Within r²SCAN+rVV10, non-polar orthorhombic (Pbcn) HfO2 with Mg on 6.25% of the cation sites and Nb on 12.5% of the cation sites (stress-free, one quasi-random Hf26Nb4Mg2O64 cell) is found to have a Nb effective coordination number of 5.5, a mean bond distance of Nb to its bonded neighbours of 1.979 Å, a Hf effective coordination number of 5.7, a mean bond distance of Hf to its bonded neighbours of 2.076 Å, a Mg effective coordination number of 5.8 and a mean bond distance of Mg to its bonded neighbours of 2.103 Å.